First-principles data

DFT (r2SCAN) run on Y2Ni2Ir2P3 (I-4m2) finished: wavelength of the reflectance dip = 550 nm, reflectance at the dip = 43 %
DFT (r2SCAN) run on Sc3NiAg (Fmmm) finished: imaginary dielectric function ε_2 (interband only) at 3 eV = 11, imaginary dielectric function ε_2 (interband only) at 5 eV = 6.3
r2SCAN+rVV10 run on Na4SrSi2Te6 (C2) finished: number of 3p electrons per silicon atom in filled states = 2.5, number of 5s electrons per tellurium atom in filled states = 1.8, VBM-referenced center of mass of the occupied Te 5s partial DOS = -10.06 eV, number of 5p electrons per tellurium atom in filled states = 4.8, VBM-referenced center of mass of the occupied Te 5p partial DOS = -1.38 eV
DFT (r2SCAN) run on Ca2Ir3AlSi4 (P-4m2) finished: E_f = -0.8 eV/atom
r2SCAN+U run on Ba2HfVO6 (I4/mmm) finished: average volume per atom = 13 Å3/atom
hybrid DFT (HSE06) run on CsCrAs2O7 (P21/c) finished: magnitude of the largest Cr magnetic moment within atomic spheres = 2.45 μB
DFT (r2SCAN) run on Sr4AgIn3 (P4/mmm) finished: calculated band gap E_g = 0.0 eV
DFT (r2SCAN) run on LaRhBi (P-62m) finished: E_f = -0.9 eV/atom
DFT (r2SCAN) run on Y3Au7Ge4 (C2/m) finished: imaginary dielectric function ε_2 (interband only) at 3 eV = 15, imaginary dielectric function ε_2 (interband only) at 5 eV = 7.1
r2SCAN+rVV10 shifted to the HSE06 gap run on CsNaCeSe3 (P21/m) finished: index of refraction at 25° to the a-axis for a wavelength of 589 nm = 2.47, index of refraction at 589 nm for light polarized 43° from the c-axis = 3.03, n_b(589 nm) = 3.19
DFT (r2SCAN) run on Cu2Sn (P4/nmm) finished: average volume per atom = 16 Å3/atom
r2SCAN+U shifted to the HSE06 gap run on NiInGaO4 (Imma) finished: zero-frequency electronic refractive index = 1.97, high-frequency relative permittivity = 3.87, index of refraction at 589 nm = 2.01, Δn(λ → ∞) = 0.028, Δn(589 nm) = 0.029, Abbe value = 29
DFT (r2SCAN) run on Zr3Nb2Ir3 (P63/mcm) (remark: metallic, and in good metals electrons carry most of the heat) finished: B/G ratio = 2.68, compressional wave velocity = 4.99 km s⁻¹, shear sound velocity = 2.49 km s⁻¹, average sound speed v_avg = 2.79 km s⁻¹, Debye temperature T_D = 315 K, minimum lattice thermal conductivity = 0.80 W m-1 K-1
r2SCAN+rVV10 run on Ba3SiBr2 (Immm) finished: optical reflectivity R at 450 nm = 24 %, optical reflectivity R at 550 nm = 25 %, optical reflectivity R at 633 nm = 23 %, optical reflectivity R at 650 nm = 23 %
DFT (r2SCAN) run on CoNiB (Fmmm) finished: shear modulus G = 124 GPa, E = 323 GPa, Poisson ratio = 0.30, density = 8.28 g/cm³, bulk modulus = 263 GPa, universal anisotropy factor A_U = 0.07
DFT (r2SCAN) run on yttrium oxyorthogermanate (Pnma) finished: effective electron mass in the b direction = 0.46 m_0, electron effective mass along the c axis = 0.50 m_0, electron mass parallel to the a-axis = 0.54 m_0
DFT (r2SCAN) run on NaCdScF6 (P42nm) finished: ΔE_hull = 20 meV per atom, cohesion energy = 4.66 eV/atom, density = 3.83 g/cm³
r2SCAN+rVV10 run on BaSn2S5 (Pccn) finished: average electron effective mass = 0.48 m_0
DFT (r2SCAN) run on La2RuAl3 (P63/mmc) finished: La 5d contribution to N(E_F) in states per eV per La atom = 0.27, La 4f contribution to N(E_F) in states per eV per La atom = 0.048, Ru 4d contribution to N(E_F) in states per eV per Ru atom = 0.41, Al 3p contribution to N(E_F) in states per eV per Al atom = 0.17
DFT (r2SCAN) run on LiCuNpS3 (Cmcm) finished: splitting between the top valence band and the next same-spin band = 0.00 eV
DFT (r2SCAN) run on Ti3MoN4 (Pm-3m) finished: V_zz(Ti) = -1.07 ×10²¹ V/m², Ti-site field-gradient asymmetry parameter = 0.00, Ti quadrupolar coupling magnitude = 6.41 MHz, highest Ti NQR frequency = 1.37 MHz, V_zz(Mo) = 0.00 ×10²¹ V/m²
DFT (r2SCAN) run on Am2O2Se (P-3m1) finished: absolute value of the spin moment μ_S at the Am site (SOC included) = 5.24 μB, total spin magnetic moment with spin-orbit coupling = 11.68 μB per formula unit
DFT (r2SCAN) run on BaLaAuSi3 (Fmmm) finished: perceptual lightness L* = 74, colour parameter a* = -2, b* = 4, chroma C* = 4
r2SCAN+SOC run on Ba2HfZrSe6 (Fm-3m) finished: valence-band spin-orbit splitting Δ_SO = 0.22 eV, hole-band spin splitting = 0.00 meV, valence-band spin-splitting constant = 0.00 eV Å, CB split-off energy = 0.13 eV, CB spin splitting = 0.00 meV
r2SCAN+U run on Sr3FeRuO7 (I4mm) finished: E_f = -2.4 eV/atom
DFT (r2SCAN) run on La2RuCu3Sn4 (P-4m2) finished: E_f = -0.4 eV/atom
DFT (r2SCAN) run on Zr2Ni3As3 (Pnma) finished: number of 4d electrons per zirconium atom in filled states = 3.2, occupied Zr 4d band centre relative to E_F = -3.01 eV, number of 3d electrons per nickel atom in filled states = 8.9, occupied Ni 3d band centre relative to E_F = -2.24 eV, number of 4s electrons per arsenic atom in filled states = 1.5, occupied As 4s band centre relative to E_F = -12.37 eV
DFT (r2SCAN) run on Sc2C (P63/mmc) finished: imaginary dielectric function ε_2 (interband only) at 3 eV = 9.0, imaginary dielectric function ε_2 (interband only) at 5 eV = 7.6
hybrid DFT (HSE06) run on C12H7Cl4NO2S (P-1) finished: calculated band gap E_g = 4.0 eV
DFT (r2SCAN) run on PaTcIn (C2/m) finished: number of 6d electrons per protactinium atom in filled states = 3.0, occupied Pa 6d band centre relative to E_F = -2.64 eV, number of 5f electrons per protactinium atom in filled states = 1.7, occupied Pa 5f band centre relative to E_F = -1.58 eV, number of 4d electrons per technetium atom in filled states = 6.1, occupied Tc 4d band centre relative to E_F = -2.40 eV
DFT (r2SCAN) run on Sr2IrZn3Sn4 (P-4m2) finished: wavelength of the reflectance dip = 390 nm, reflectance at the dip = 46 %
r2SCAN+rVV10 run on BaInN (C2/m) finished: mean Bader charge on barium atoms = 1.29 e, mean Bader charge on indium atoms = -0.59 e, mean Bader charge on nitrogen atoms = -0.70 e